Computed values

Calculations on the removal of one surface atom as ZnF2(g) on rearranged fluorinated wurtzite-type ZnO(10-10) with surface F, after 2-for-1 replacement of oxygen by fluorine (1.5 O replaced per nm²) (1.34 nm² cell) with r2SCAN+rVV10 (remark: not checked against measurements; a rebuilt layer, which a real surface needn't reach; an upper bound) yield a removal energy at the easiest site found, with any ligands taken from the surface of 3.19 eV. With r2SCAN+rVV10, we obtain for the removal of one surface atom as Mo(g) on initially bare Mo(110), after adsorbing 7.2 S per nm² (0.84 nm² cell) (remark: not checked against measurements; an upper bound) a removal energy at the easiest site found, with any ligands taken from the surface of 7.11 eV. Calculations on the removal of one surface atom as NH3(g) on HF-adsorbed β-Si$_3$N$_4$(0001) (5.3 HF per nm², starting termination 6.0 F and 6.0 NH per nm²) (1.50 nm² cell) with rev-vdW-DF2//r2SCAN+rVV10 (remark: not checked against measurements; a rebuilt layer, which a real surface needn't reach; an upper bound) yield a removal energy at the easiest site found, with any ligands taken from the surface of 0.84 eV. Calculations on the removal of one surface atom as InF3(g) on initially unpassivated InP(110) with fluorine adsorbed to an areal density of 12.2 atoms/nm² (1.47 nm² cell) with RPBE//r2SCAN+rVV10 (remark: not checked against measurements; a rebuilt layer, which a real surface needn't reach; an upper bound) yield a removal energy at the easiest site found, with any ligands taken from the surface of 2.90 eV. With rev-vdW-DF2//r2SCAN+rVV10, we obtain for the removal of one surface atom as CuCl2(g) on Cu(110) surface carrying 8.4 adsorbed chlorine atoms per nm², with no termination before adsorption (0.72 nm² cell) (remark: not checked against measurements; an upper bound) a removal energy at the easiest site found, with any ligands taken from the surface of 3.07 eV. With r2SCAN+rVV10, we obtain for the removal of one surface atom as C(g) on O adsorbed on clean diamond C(100)-2×1 with unbuckled dimers, 7.9 atoms/nm² (1.01 nm² cell) (remark: not checked against measurements; a rebuilt layer, which a real surface needn't reach; an upper bound; its electronic state is in doubt; r2SCAN+rVV10's magnetism here may be an artefact) a removal energy at the easiest site found, with any ligands taken from the surface of 10.85 eV. Calculations on the removal of one surface atom as H2O(g) on amorphous HfO$_2$, initial OH coverage 6.7 nm⁻², adsorbed HF amount 0.8 nm⁻² (1.20 nm² cell) with r2SCAN+rVV10 (remark: not checked against measurements; a rebuilt layer, which a real surface needn't reach; an upper bound; one patch of a glass that a learned potential made) yield a removal energy at the easiest site found, with any ligands taken from the surface of 0.94 eV. With HSE06//r2SCAN+rVV10, we obtain for the removal of one surface atom as AlCl3(g) on AlN(10-10), with one OH on each top Al and one H on each top N, after adsorbing 8.6 HCl per nm² (0.93 nm² cell) (remark: not checked against measurements; a rebuilt layer, which a real surface needn't reach; an upper bound; the starting surface has a lower form) a removal energy at the easiest site found, with any ligands taken from the surface of 1.74 eV. With r2SCAN+rVV10, we obtain for the removal of one surface atom as SO(g) on O-substituted monolayer MoS$_2$ (2.9 S replaced per nm², 2 O per replaced S) (1.40 nm² cell) (remark: not checked against measurements; a rebuilt layer, which a real surface needn't reach; an upper bound; its electronic state is in doubt; this coverage is unstable against its neighbours, or a lower structure was missed) a removal energy at the easiest site found, with any ligands taken from the surface of 1.41 eV. With RPBE//r2SCAN+rVV10, we obtain for the removal of one surface atom as GeBr4(g) on initially bare Si0.5Ge0.5(100), with buckled dimers (p(2×2)), after adsorbing 8.2 Br per nm² (1.23 nm² cell) (remark: not checked against measurements; a rebuilt layer, which a real surface needn't reach; an upper bound; one random arrangement of the alloy) a removal energy at the easiest site found, with any ligands taken from the surface of 1.25 eV. With r2SCAN+rVV10, we obtain for the removal of one surface atom as NiCl2(g) on initially bare NiO(100), after replacing 0.7 O per nm² by 2 Cl each (1.38 nm² cell) (remark: not checked against measurements; an upper bound) a removal energy at the easiest site found, with any ligands taken from the surface of 4.81 eV. Calculations on the removal of one surface atom as H2O(g) on HF-dosed m-ZrO$_2$(-111), initially clean, at an uptake of 1.5 HF nm⁻² (1.33 nm² cell) with r2SCAN+rVV10 (remark: not checked against measurements; an upper bound) yield a removal energy at the easiest site found, with any ligands taken from the surface of 2.16 eV. Calculations on the removal of one surface atom as ZnCl2(g) on InGaZnO$_4$ (amorphous, initially bare) after HCl adsorption to a surface coverage of 1.7 per square nanometer (1.16 nm² cell) with r2SCAN+rVV10 (remark: not checked against measurements; a rebuilt layer, which a real surface needn't reach; an upper bound; one patch of a glass that a learned potential made) yield a removal energy at the easiest site found, with any ligands taken from the surface of 3.57 eV. Calculations on the removal of one surface atom as SiBr2(g) on Si(100)-(2×1) passivated with one H per dimer atom, in which 1.7 H/nm² have been swapped for Br (1.18 nm² cell) with HSE06//r2SCAN+rVV10 (remark: not checked against measurements; an upper bound) yield a removal energy at the easiest site found, with any ligands taken from the surface of 5.76 eV. With rev-vdW-DF2//r2SCAN+rVV10, we obtain for the removal of one surface atom as H2O(g) on HBr/anatase-TiO$_2$(101) (coverage 1.7 nm⁻², clean starting surface) (1.16 nm² cell) (remark: not checked against measurements; an upper bound) a removal energy at the easiest site found, with any ligands taken from the surface of 1.95 eV. With r2SCAN+rVV10, we obtain for the removal of one surface atom as TiCl4(g) on initially unpassivated TiN(100) with chlorine adsorbed to an areal density of 11.2 atoms/nm² (0.71 nm² cell) (remark: not checked against measurements; a rebuilt layer, which a real surface needn't reach; an upper bound) a removal energy at the easiest site found, with any ligands taken from the surface of 1.58 eV. Calculations on the removal of one surface atom as NiCl2(g) on originally adsorbate-free NiSi(010) (space group setting Pnma, shortest cell edge b) after an uptake of 7.1 Cl atoms/nm² (1.13 nm² cell) with RPBE//r2SCAN+rVV10 (remark: not checked against measurements; a rebuilt layer, which a real surface needn't reach; an upper bound; the starting surface has a lower form) yield a removal energy at the easiest site found, with any ligands taken from the surface of 2.93 eV. With r2SCAN+rVV10, we obtain for the removal of one surface atom as GeBr(g) on originally adsorbate-free Ge(100) with buckled dimer rows in p(2×2) order, with 1.6 Br nm⁻² added by adsorption (1.28 nm² cell) (remark: not checked against measurements; an upper bound) a removal energy at the easiest site found, with any ligands taken from the surface of 4.40 eV. Calculations on the removal of one surface atom as GaF3(g) on rearranged form of fluorinated β-Ga2O3(010), with terminal F and bridging F, after replacing 4.4 O per nm² by 2 F each (1.37 nm² cell) with RPBE//r2SCAN+rVV10 (remark: not checked against measurements; a rebuilt layer, which a real surface needn't reach; an upper bound) yield a removal energy at the easiest site found, with any ligands taken from the surface of 2.24 eV. Calculations on the removal of one surface atom as H2O(g) on hydroxyl-terminated bixbyite In$_2$O$_3$(111) (3.4 bridging OH nm⁻²) with an additional 0.6 HF nm⁻² adsorbed (1.78 nm² cell) with RPBE//r2SCAN+rVV10 (remark: not checked against measurements; an upper bound) yield a removal energy at the easiest site found, with any ligands taken from the surface of 0.86 eV. Calculations on the removal of one surface atom as RuCl4(g) on initially bare RuAl(110), after adsorbing 12.0 Cl per nm² (1.00 nm² cell) with r2SCAN+rVV10 (remark: not checked against measurements; a rebuilt layer, which a real surface needn't reach; an upper bound; r2SCAN+rVV10's magnetism here may be an artefact) yield a removal energy at the easiest site found, with any ligands taken from the surface of 6.17 eV. Calculations on the removal of one surface atom as AlF(g) on Al(111) surface carrying 1.2 adsorbed fluorine atoms per nm², with no termination before adsorption (0.83 nm² cell) with rev-vdW-DF2//r2SCAN+rVV10 (remark: not checked against measurements; an upper bound) yield a removal energy at the easiest site found, with any ligands taken from the surface of 1.92 eV. Calculations on the removal of one surface atom as GaCl3(g) on initially bare GaN(10-10), after replacing 4.1 N per nm² by 3 Cl each (0.99 nm² cell) with HSE06//r2SCAN+rVV10 (remark: not checked against measurements; a rebuilt layer, which a real surface needn't reach; an upper bound) yield a removal energy at the easiest site found, with any ligands taken from the surface of 1.01 eV. With r2SCAN+rVV10, we obtain for the removal of one surface atom as SiCl4(g) on a-SiO$_2$ (free OH termination) + 5.5 HCl(ads)/nm² in a rearranged geometry (1.45 nm² cell) (remark: not checked against measurements; a rebuilt layer, which a real surface needn't reach; an upper bound; one patch of a glass that a learned potential made) a removal energy at the easiest site found, with any ligands taken from the surface of 1.75 eV.